Computed values

## RuCp2 adsorbed on bare TiN(111), ending in Ti, molecular adsorbate, areal density 1.08 nm⁻²
vdW-DF2 results
remark: partly dissociated, with a bond stretched by over 18%; at best metastable, as a reacted form is lower in r2SCAN+rVV10
shortest interfacial Ru-Ti bond, adsorbate Ru to substrate Ti: 2.53 Å